DFT results

r²SCAN+rVV10 predicts that trimethylaluminium adsorbed on clean W(110) (surface cell area 1.13 nm²) has a shortest adsorbate–surface Al–W distance (Al of the adsorbate, W of the surface) of 2.69 angstrom, a shortest adsorbate–surface C–W distance (C of the adsorbate, W of the surface) of 2.55 angstrom and a Bader charge of the adsorbate of 0.02 e.